DFT results

interstitial H near the interface of HfO2 on Ge(001), 7.0 Å into the Ge from interface 1, the upper (001) face of Ge against HfO2, bonded to 2 Ge at charge +1, bonded to 1 Ge at charge -1 by HSE06 (remark: one site in one model; a metastable level; this method missed its lab check) => thermodynamic transition level ε(0/-1) relative to the valence band maximum of amorphous HfO₂ 1.97 eV, trap level (0/-1) below EC of a-HfO₂ 3.59 eV
ZnInGaO4 [R3m], Li on Zn's site, ordered model, charge -1 by r2SCAN => on-site force constant of Li along the softest direction 4.0 eV/Å², intermediate principal value of the onsite force-constant tensor Φii of the lithium atom 4.2 eV/Å², on-site force constant of Li along the stiffest direction 4.2 eV/Å²
Si₀.₅Ge₀.₅(100)-(2×1):H surface (initially one H per dimer atom) with HF added at a coverage of 3.3 nm⁻², recoil ejection of F from the surface, fluorine at the very top of the slab, attached through 1 F–Si bond, recoiling perpendicularly outward, 0 K, 1.22 nm² cell by PBEsol on r2SCAN geometries (remark: not checked against measurements) => single-point removal energy of neutral F with no geometry optimization 7.00 eV
hydroxylated α-Al2O3(0001), with 15.3 bridging OH per nm², reaction OH* + H2O2 → OOH* + H2O (surface group's replacement), 1.37 nm² cell by r2SCAN+rVV10 => ZPE(TS) − ZPE(adsorbed reactants) -0.07 eV, ZPE correction to the TS energy (relative to separated reactants) -0.03 eV, ΔZPE of adsorption prior to reaction 0.04 eV
SiO2 on the polar faces of GaN, O atom (bonded to 2 Si at 1.59 to 1.60 Å with an angle of 154°; 4.3 Å from the defect's centre; 1.4 Å into the amorphous SiO2 from the interface at the N face (000-1) of GaN) at an O vacancy (charge 0; 1.3 Å into the amorphous SiO2 from the interface at the N face (000-1) of GaN) in a stack by HSE06 (remark: one small model of the interface) => ground-state intrinsic atomic orbital (IAO) charge on the oxygen atom -0.91 e
N on O's site near the interface of amorphous SiO2 on β-Ga2O3(-201), 3.1 Å from interface 1 on the β-Ga₂O₃ side by r2SCAN (remark: one site in one model; shallow levels aren't counted) => most stable charge state q with Fermi level at the valence-band maximum of β-Ga₂O₃ 1 e, ground-state charge q at the n-type limit (EF = CBM) of β-Ga₂O₃ -1 e
Ge (germanium), substitutional cadmium dopant, at the measured lattice, charge -1, spin 1/2, about Cs symmetry, nucleus: Ge with 4 Ge at 2.43 to 2.46 Å, 6.28 Å from the atom with the most spin by r2SCAN on HSE06 geometries (remark: probably depends on the cell's size; sensitive to the k-mesh; the isotropic part lacks core polarization) => isotropic ⁷³Ge hyperfine constant -2.20 MHz, anisotropic ⁷³Ge hyperfine coupling constant b (A∥ = a + 2b) -0.98 MHz
interstitial Mo in amorphous SrTiO₃, q = 0, ensemble mean over amorphous models, lowest-energy site in each by PBEsol on r2SCAN geometries (remark: not checked against measurements; a learned potential made the glass) => insertion energy relative to bulk Mo 2.46 eV, formation energy with μ_Mo set to the energy of an isolated Mo atom -4.66 eV
HfC (hafnium(IV) carbide) [Fm-3m, #225], hafnium-site antimony by PBEsol on r2SCAN geometries (remark: not checked against measurements) => defect formation energy of dissolved Sb, chemical potentials fixed by bulk Sb and bulk Hf 6.70 eV
Ta on the Si site at the Σ11 (113)[1-10] symmetric tilt grain boundary in fluorite NiSi₂, A = 0.72 nm² per solute by r2SCAN (remark: not checked against measurements; the cut leaves faces that lie above the crystal's plain ones) => change in Griffith work of interfacial separation per solute atom (Rice-Wang, negative if embrittling), solute kept at the site where cleavage finds it 2.31 eV, change in work of separation per area, solute retained at the site exposed by cleavage 0.51 J/m2, free-surface segregation energy from its most stable form, off the lattice sites beside an empty Si site, in bulk NiSi2 (negative if bound) (solute left where the cleavage finds it) 0.73 eV
monoclinic zirconium(IV) oxide [P2₁/c, #14], scandium-nitrogen pair (Sc_Zr–N_O), minimum-energy configuration at every charge state by HSE06 (remark: the spin is unsure; the supercell may bias an open shell's anisotropy; not checked against measurements) => (+2/+1) charge transition level above the VBM at -1.5% hydrostatic volume change 1.851 eV, (+2/+1) charge transition level above the VBM at +1.5% hydrostatic volume change 1.855 eV, defect level E(+2/+1) − Ev, (001) biaxial strain of -2% 1.915 eV, defect level E(+2/+1) − Ev, (001) biaxial strain of +2% 1.854 eV, ε(+2/+1) − E_VBM under [100] uniaxial stress at -1% strain 1.847 eV, ε(+2/+1) − E_VBM under [100] uniaxial stress at +1% strain 1.836 eV
reaction 2 Ni(PF3)4(g) + 3/2 [Al(N(CH3)2)3]2(g) → Ni2Al3(s) + 8 PF3(g) + 9 CH3NCH2(g) + 9/2 H2(g) by optB88-vdW//rev-vdW-DF2 (remark: this method missed its lab check, putting depositions too far uphill) => reaction energy without zero-point or thermal corrections 17.16 eV, ΔrG at 200 °C, pi = 1 bar for every gas 1.42 eV, ΔrG at 300 °C, pi = 1 bar for every gas -1.40 eV, ΔrG at 400 °C, pi = 1 bar for every gas -4.20 eV
atomic H adsorbed on Al-terminated θ-CuAl2(001) precovered with 8.2 N per nm², 1.46 nm² cell by rev-vdW-DF2 (remark: this method missed its lab check on clean surfaces; the surface itself rearranges; the layer rearranges into a lower form than its reference; the search may have missed a lower arrangement of the layer; may include a further rebuilding of the surface) => formation energy with H₂(g) as the reference state -0.16 eV, adsorption energy difference from the bare surface (positive if weaker) -0.07 eV
RuAl (ruthenium monoaluminide) [Pm-3m, #221], La solute, chemical potentials bounded by the elemental phases or spontaneous vacancy formation, competing compounds not considered by r2SCAN (remark: this method missed its lab check; this route is in doubt) => equilibrium Ea for Ru-vacancy-assisted diffusion from the ground-state site, Ru-rich 5.04 eV, Q (V_Al mechanism, equilibrium, Ru-rich, from the most stable site) 5.29 eV, Q (V_Ru mechanism, equilibrium, Al-rich, from the most stable site) 2.27 eV, equilibrium Ea for Al-vacancy-assisted diffusion from the ground-state site, Al-rich 8.22 eV
CH₃N on (010)-oriented ScSi with a mixed Sc/Si terminating layer (crystal axes chosen so that c < a < b) by optB88-vdW//rev-vdW-DF2 (remark: the same calculation in rev-vdW-DF2 missed its lab check) => formation energy relative to CH₄(g), NH₃(g) and H₂(g) 0.37 eV
2H-MoS2 (P63/mmc) with Nb on 3.12% of the Mo sites (5.8×10²⁰ cm⁻³), bulk layered crystal, periodic array of neutral dopants, at the undoped r2SCAN+rVV10 lattice, no spin-orbit coupling by LAK on r2SCAN+rVV10 geometries (remark: the same calculation in HSE06 missed its lab check) => free-hole optical mass m_opt 0.854 m_e, ωp (unscreened) 0.965 eV
zircon-type hafnium(IV) silicate, hafnium-site iron, charge 0, spin 3, about C1 symmetry, nucleus: Si with 4 O at 1.59 to 1.67 Å, 3.28 Å from the atom with the most spin by PBEsol on HSE06 geometries (remark: the ground state is unsure; not a gapped ground state in this method; the isotropic part lacks core polarization) => isotropic part of the ²⁹Si hyperfine tensor 3.27 MHz, anisotropic HF interaction constant b for ²⁹Si (defined by A∥ = a + 2b) -0.33 MHz
aqueous [Ge(C2H4NO2)2(OH)4]²⁻, octahedral, singlet, ligand bound by 2 amine N; ligand, in any protonation state: glycinate by ωB97M-V/SMD//B3LYP-D4 with no outer waters => energy of the highest occupied molecular orbital -9.497 eV, orbital energy of the possibly diffuse LUMO 0.812 eV, ΔE_solv (continuum model) -827.1 kJ/mol, dipole moment μ about the centre of mass 22.31 D
amorphous gallium-zinc oxide (5:1 Ga:Zn), Ga atom (bonded to 4 O; 3.46 Å from the defect) at an O vacancy (charge +2; the missing O was bonded to 2 Ga and 1 Zn; nearest metals Ga at 2.1 Å, Ga at 2.5 Å, Zn at 2.6 Å, Ga at 2.9 Å and Ga at 3.3 Å) by r2SCAN (remark: not checked against measurements; a learned potential made the glass; includes a lasting rearrangement of the glass; without the cell's charged background, about 0.2 eV higher per unit of positive charge; with the core hole its sign may differ) => initial-state gallium 1s core-electron binding energy minus its mean value in the film without defects 0.15 eV, Ga 1s binding energy shift without final-state effects, relative to the same atom in the absence of the defect 0.29 eV
gaseous Ni(CH3N(CH3)NH)Cp by r2SCAN-D4//ωB97X-D3(BJ) => S–T gap (E_triplet − E_singlet) 36.4 kJ/mol
GaN (gallium mononitride), silicon-scandium pair (Si_Ga–Sc_Ga), charge +1, C1 symmetry, local vibrational mode: the 2nd highest of 7, mainly a stretch of N-Si by RPBE at r2SCAN's lattice => harmonic vibrational frequency 785 1/cm
amorphous Ga2O3, O atom (bonded to 3 Ga; 2.72 Å from the defect) at an O vacancy (charge +2; the missing O was bonded to 3 Ga; nearest metals Ga at 2.0 Å, Ga at 2.2 Å, Ga at 2.6 Å, Ga at 3.1 Å and Ga at 3.4 Å) by HSE06 on r2SCAN geometries (remark: such values missed their lab check; a learned potential made the glass) => nuclear quadrupole coupling constant C_Q of ¹⁷O 7.10 MHz
exchange reaction SiH₃OCH₃(g) + AlH₃(g) → SiH₄(g) + AlH₂(CH₃O)(g) by PBE0-D3(BJ)//ωB97X-D3(BJ) (remark: not checked against measurements) => ΔH_rxn at 298 K -54.6 kJ/mol
pristine copper (111) substrate, surface Cu atom (bonded to 9 Cu, and to O of the adsorbate; 0.1 Å above the adsorbate-free surface's top heavy atom; one of 4 alike) beside intact adsorbed Sn(OMe)4, coverage 1.14 × 10¹⁴ cm⁻² by r2SCAN ΔSCF on r2SCAN+rVV10 geometries (remark: its lab check passed, but had no case like this; partly dissociated, with a bond stretched by over 18%) => Cu 2p3/2 BE (vs. EF, one-point calibration to experiment) 932.40 eV, Cu 2p3/2 chemical shift referenced to the substrate's own Cu 2p3/2 line -0.40 eV, initial-state part of BE(Cu 2p3/2) − BE(substrate Cu 2p3/2) -0.45 eV, Cu 2p3/2 XPS shift due to final-state effects, measured from the substrate's own peak 0.05 eV